Within LAK, NiPd$_4$Al$_5$ (P4/mmm) (remark: doubtful: it includes the strain energy of another functional's geometry) is found to have a formation energy of -0.71 eV per atom.
CoNi2Cd3 (P4/mmm) was studied in HSE06 hybrid DFT, where its formation energy equals 0.29 eV per atom.
Within DFT (PBEsol), WNi$_3$In$_2$ (P4/mmm) is found to have a formation energy of -0.01 eV per atom.
BaMg$_3$S$_4$ (P6$_3$/mmc) was studied in optB88-vdW, where its formation energy equals -1.71 eV per atom.
Within r2SCAN meta-GGA, Zn2SeTe (Pmc21) is found to have a formation energy of -0.68 eV per atom.
Within r2SCAN meta-GGA, LiCo2GaO4 (I-42m) (remark: not the ground state) is found to have a formation energy of -1.62 eV per atom.
Within RPA@r2SCAN, GaNbO$_4$ (I$\bar{4}$) is found to have a formation energy of -2.35 eV per atom.
Within DFT (PBEsol), Sr2SiO4 (P21/m) is found to have a formation energy of -3.05 eV per atom. When Sr2SiO4 (phase not stated) is measured, the formation enthalpy is -2304.5 kJ/mol (298 K).
KIrSe$_2$ (P$\bar{3}$m1) was studied in r2SCAN meta-GGA, where its formation energy equals -0.78 eV per atom.
Within MS2, Na$_2$PH (I4mm) is found to have a formation energy of -0.40 eV per atom.
In$_4$BSb$_5$ (R3m) was studied in r2SCAN meta-GGA, where its formation energy equals 0.05 eV per atom.
Within BEEF-vdW, Y2SnN (R-3m) is found to have a formation energy of -1.16 eV per atom.
CdSn2Se2Te (P3m1) was studied in rev-vdW-DF2, where its formation energy equals -0.43 eV per atom.
Within SOGGA11, Y2Se3 (Fddd) is found to have a formation energy of -2.00 eV per atom.
Within r2SCAN meta-GGA, LaTi$_2$Al$_4$ (I4/mmm) is found to have a formation energy of -0.40 eV per atom.
Hf3NbCN3 (I4mm) was studied in DFT-LDA (remark: doubtful: it includes the strain energy of another functional's geometry), where its formation energy equals -1.77 eV per atom.
Within DFT (PBEsol), ordered Zn$_{0.75}$Hg$_{0.25}$Sn$_2$ (Pm$\bar{3}$m) is found to have a formation energy of 0.06 eV per atom.
Within MS-PBEl, Ti$_6$O (Cmmm) is found to have a formation energy of -0.78 eV per atom.
Hg$_3$PtSn$_8$ (Pm$\bar{3}$m) was studied in r2SCAN meta-GGA, where its formation energy equals 0.09 eV per atom.
Within r2SCAN+rVV10, MgZn$_5$S$_2$Te$_4$ (Cm) is found to have a formation energy of -0.76 eV per atom.
TaNbVN$_3$ (P$\bar{6}$) was studied in SevenNet-0 (machine-learned potential), where its formation energy equals -0.86 eV per atom.
TaNb$_3$Co$_4$Si$_4$ (P$\bar{4}$3m) was studied in r2SCAN meta-GGA, where its formation energy equals -0.63 eV per atom.
Within HSE06 hybrid DFT, CdHg$_3$Se$_3$Te (Cm) is found to have a formation energy of -0.39 eV per atom.
Ga3AlNAs3 (Pmm2) was studied in PET-OMat-S (machine-learned potential), where its formation energy equals -0.22 eV per atom.
NaCl (Cmcm) was studied in r2SCAN+rVV10, where its formation energy equals -2.06 eV per atom. In experiments on NaCl (phase not stated), the formation enthalpy is -411.15 kJ/mol (from reaction enthalpies via Hess's law).
Within AM05, Ti4Fe (I4/m) (remark: doubtful: it includes the strain energy of another functional's geometry) is found to have a formation energy of -0.16 eV per atom.
Within DFT (PBEsol), Pb$_5$Te$_3$SSe (Cm) is found to have a formation energy of -0.43 eV per atom.
Within mBEEF, MoPt$_4$ (I4/m) is found to have a formation energy of -0.32 eV per atom.
CdTl$_4$Sb$_4$Se (R3m) was studied in r2SCAN meta-GGA, where its formation energy equals -0.04 eV per atom.
Within PET-OMAD-S (machine-learned potential), ScMoSnN (P$\bar{3}$m1) is found to have a formation energy of -0.80 eV per atom.
Within SCAN, WPt$_2$Cu (Pmmm) (remark: doubtful: it includes the strain energy of another functional's geometry) is found to have a formation energy of -0.28 eV per atom.
YNi$_3$Ag$_2$ (P6/mmm) was studied in BEEF-vdW, where its formation energy equals -0.07 eV per atom.